Simulation summary

Within r²SCAN with spin-orbit coupling, rhombohedral InCdAsS [R3m] is found to have a relative weight of the Rashba component in the r2SCAN conduction-band-edge spin texture of 100 %, a proportion of conduction band edge spin polarization along one axis, r2SCAN meta-GGA of 50 %, an overall single-axis fraction of the CBM spin texture (r2SCAN) of 50 % and a valley splitting at the valence band maximum (r2SCAN) of 0.000 meV.

tetragonal In2AgLiS4 [I-4] was studied in r²SCAN+rVV10, where its modulus of rigidity equals 16 GPa and its Young's modulus (Y) equals 42 GPa.

Sr2MgWO6 [C2/m] was studied in r²SCAN, where its mean atomic volume equals 12 Å³ per atom.

hexagonal Bi3CuLa5 [P6_3/mcm] was studied in r²SCAN, where its calculated band gap equals 0.0 eV.

A (0001)-oriented surface of rhombohedral Ti5C4O [R-3m] was studied in r²SCAN, where its E_vac − E_F equals 4.5 eV.

Within the study of a defect in HSE06 (with r²SCAN+rVV10's lattice and size correction), an Al_i center in In2Te5(I) is found to have a deepest defect energy level above the VBM or below the CBM, whichever is closer (DFT-HSE06) of 0.72 eV.

orthorhombic Sn3Au8Sr2Ba [Pnnm] was studied in r²SCAN, where its mean atomic volume equals 24 Å³ per atom.

Within r²SCAN, a (11-23)-oriented surface of rhombohedral Al2CoFe4 [R3m] is found to have a γ_surf of 2.3 J/m².

Within r²SCAN+rVV10, tetragonal Ga2AgLiTe4 [I-4] is found to have a theoretical density of 5.34 g/cm3, a formation energy ΔE_cp relative to the most competing phases of 0 meV atom⁻¹ and a cohesive energy of 3.12 eV per atom.

Within r²SCAN+U, monoclinic V7RuSr16O32 [C2/m] is found to have a largest local moment of 1.09 μ_B, a magnetization of 0.00 T and an energy by which FM order is favored over the best competing order of -5 meV per magnetic atom.

Within r²SCAN, hexagonal ReZrSi [P-62m] is found to have a K_0 of 221 GPa.

Within r²SCAN, orthorhombic Cd3PdBa3 [Imm2] is found to have a mean atomic volume of 36 Å³ per atom.

Within r²SCAN, Y5Pt2O12 [C2/m] (remark: the magnetic order is undecided) is found to have a largest local moment of 0.18 μ_B, a magnetization of 0.05 T, an abs((N_↑ − N_↓)/(N_↑ + N_↓)) at E_F of 91 % and an energy by which FM order is favored over the best competing order of 0.0 meV per magnetic atom.

The (112) surface of NaErF4 [I41/amd] was studied in r²SCAN, where its γ_surf equals 0.5 J/m².

A (101)-oriented surface of FeB-type CuLa was studied in r²SCAN, where its E_vac − E_F equals 2.4 eV.

tetragonal LiKS [P4/nmm] was studied in HSE06, where its calculated direct gap E_g^dir equals 4.29 eV.